compound; symmetry; case; method; remark; (2+/+) charge transition level above the VBM [eV]; pressure coefficient of ε(+2/+1) − EV [meV/GPa]; pressure coefficient of the depth of the (+2/+1) charge transition level below the conduction band edge [meV/GPa]
wurtzite ZnO; P63mc; Sn substitutional on Zn (SnZn), most stable configuration of each charge state; DFT-HSE06; not checked against measurements; 1.98; 5; 11